cubic ScVRh<sub>2</sub> (Fm-3m, no. 225)
functional: r²SCAN
G-modulus: 47 GPa
Young's modulus (Y): 130 GPa